First-principles data

At the rev-vdW-DF2 level, an ordered monolayer of the thiol C6HF5S (R-SH → RS* + ½ H2, R = pentafluorophenyl) on clean Mo(110) single-crystal surface (3.58 molecules per nm², 2 per cell) (remark: this kind of calculation missed its lab check; such tilts were far too large) shows a mean tilt of the tails from the surface normal of 21 degrees.
According to rev-vdW-DF2, an ordered monolayer of the phosphonic acid C11H23O3P (R-PO(OH)2 → RPO3H* + ½ H2, R = undec-10-enyl) on clean Rh(111) single-crystal surface (4.6 molecules per nm², 2 per cell) (remark: this kind of calculation missed its lab check; such tilts were far too large) has a mean tilt of the tails from the surface normal of 32 degrees.
According to rev-vdW-DF2, an ordered monolayer of the carboxylic acid C5H10O2 (R-COOH → RCOO* + ½ H2, R = butyl) on clean Al(111) single-crystal surface (4.15 molecules per nm², 2 per cell) (remark: this kind of calculation missed its lab check; such tilts were far too large) has a mean tilt of the tails from the surface normal of 46 degrees.
At the rev-vdW-DF2 level, an ordered monolayer of the carboxylic acid C9H18O2 (R-COOH → RCOO* + ½ H2, R = octyl) on bare ZrN(100) (3.82 molecules per nm², 2 per cell) (remark: this kind of calculation missed its lab check; such tilts were far too large) shows a mean tilt of the tails from the surface normal of 47.5 degrees.
At the rev-vdW-DF2 level, an ordered monolayer of the sulfonic acid C18H38O3S (R-SO3H → RSO3* + ½ H2, R = octadecyl) on clean Ag(111) single-crystal surface (3.97 molecules per nm², 2 per cell) (remark: this kind of calculation missed its lab check; such tilts were far too large) shows a mean tilt of the tails from the surface normal of 48 degrees.
At the rev-vdW-DF2 level, an ordered monolayer of the phosphonic acid C10H6F17O3P (R-PO(OH)2 → RPO3* + H2, R = 1H,1H,2H,2H-perfluorodecyl) on bare NiAl(110) (3.46 molecules per nm², 2 per cell) (remark: this kind of calculation missed its lab check; such tilts were far too large) shows a mean tilt of the tails from the surface normal of 36 degrees.
At the rev-vdW-DF2 level, an ordered monolayer of the alcohol C4H10O (R-OH → RO* + H*, R = butyl, H* on a surface anion) on bare GaN(10-10) (2.43 molecules per nm², 2 per cell) (remark: this kind of calculation missed its lab check; such tilts were far too large) shows a mean tilt of the tails from the surface normal of 87.5 degrees.
According to rev-vdW-DF2, an ordered monolayer of C6H6O (R-OH → RO* + H*, R = phenyl, H* on a surface anion) on clean rutile TiO2(110) slab (5.23 molecules per nm², 2 per cell) (remark: this kind of calculation missed its lab check; sensitive to the slab's thickness; such tilts were far too large; not every molecule is bonded to the surface; protons moved, so the layer isn't quite the equation's product) has a mean tilt of the tails from the surface normal of 12.5 degrees.